* Zr₃HfO₈ [P4̄2m, No. 111]: DFT (PBEsol) wavenumber of the lowest-lying optical phonon at the Brillouin zone centre (negative if imaginary) 98.50 cm-1, average high-frequency dielectric constant 5.482, long-wavelength refractive index n∞ averaged over polarisation directions 2.341, optical anisotropy Δn (ne − no) -0.120